DFT results

W2Mo3 (I4/mmm) by RPBE → adsorption energy of O by RPBE -1.53 eV, adsorption energy of N by RPBE -1.72 eV, adsorption energy of N less that of O by RPBE -0.187 eV
Pb4SeS3 (R-3m) by r2SCAN+rVV10 → calculated least direct gap 0.57 eV
Hg$_7$In$_{32}$MoSe$_{24}$(001) (P1) by r2SCAN+rVV10 (remark: perhaps lowered by a distortion) → surface energy 0.41 J/m2
Cu2Al2TeS3 (C2) by the study of doping limits (r2SCAN+rVV10, against HSE06's band edges) → n-type doping limit below the conduction-band bottom 1.06 eV, p-type doping limit above the valence-band top 0.23 eV
CoP (cobalt monophosphide) (Pnma), (101) face by DFT (r2SCAN) → work function 5.40 eV
NdScSn (I4/mmm) by DFT (r2SCAN) → volume 28.3 Å³/atom
HfTiAl (P-3m1) by DFT (r2SCAN) → shear modulus 60 GPa, Young's modulus 152 GPa
BLiMgN$_2$ (I$\bar{4}$m2) by hybrid DFT (HSE06) → calculated least direct gap 4.69 eV
As$_3$Ge$_3$K (Pnma) by DFT (r2SCAN) → density 4.24 g/cm³, energy above competing phases 18 meV/atom, cohesive energy 3.27 eV/atom
Na$_2$TeO$_4$ (disodium tellurate) (Pbcn), neutral missing oxygen atom (v$_{\mathrm{O}}$) by r2SCAN+rVV10 → change of the net moment by a vacancy 0.00 μB
BiAs (R3m) by r2SCAN+rVV10 → volume 27.9 Å³/atom
N$_4$Sc$_2$Zr$_3$ (C2/m) by DFT (r2SCAN) → bulk modulus 194 GPa
α-MoSi2 (I4/mmm) by DFT (r2SCAN) → shear modulus 196 GPa, Young's modulus 454 GPa [measured: shear modulus = 191 GPa, Young's modulus = 406.9 GPa (ceramic, sintered, about 5% porosity)]
CIn$_3$N$_3$Si(001) (Pm) by DFT (r2SCAN) (remark: may be polar) → surface energy 1.78 J/m2
B$_2$Hf$_2$Zn (Cmmm) by DFT (r2SCAN) → formation energy -0.75 eV/atom
Pd$_{13}$Zn$_3$ (Amm2) by DFT (r2SCAN) → formation energy -0.26 eV/atom